First-principles data

formula & system & method & result \\
\hline
gaseous Au(N2) & name: (dinitrogen)gold & ωB97M-V//ωB97X-D3(BJ) & contribution of gold 6s atomic orbitals to the molecular orbital that loses an electron on vertical ionization 95 %; rms radius of the orbital vacated by ionization without geometry relaxation 1.7 Å \\
gaseous AuH & name: gold monohydride & ωB97M-V//ωB97X-D3(BJ) & contribution of gold 6s atomic orbitals to the molecular orbital that loses an electron on vertical ionization 50 %; contribution of gold 5d atomic orbitals to the molecular orbital that loses an electron on vertical ionization 30 %; contribution of hydrogen 1s atomic orbitals to the molecular orbital that loses an electron on vertical ionization 18 %; rms radius of the orbital vacated by ionization without geometry relaxation 1.4 Å \\